Simulation summary

We ran PBE0-D3(BJ)//ωB97X-D3(BJ) on the gas-phase dissociation SiMe2(SMe) → SiMe(SMe) + CH3 (remark: not checked against measurements) and found that its energy required to break the bond at T = 0 K is 2.27 eV.

When the gas-phase dissociation InH2Ph → InH2 + Ph is calculated with PBE0-D3(BJ)//ωB97X-D3(BJ) (remark: not checked against measurements), the energy required to break the bond at T = 0 K is 3.06 eV.

When the gas-phase dissociation GeH(vinyl) → GeH + C2H3 is calculated with B2GP-PLYP-D3(BJ)//ωB97X-D3(BJ) (remark: not checked against measurements), the energy required to break the bond at T = 0 K is 3.20 eV.

When the gas-phase dissociation RuS2 → RuS + S is calculated with r2SCAN-D4//ωB97X-D3(BJ) (remark: not checked against measurements; a ground state's spin is unsure), the energy required to break the bond at T = 0 K is 4.00 eV.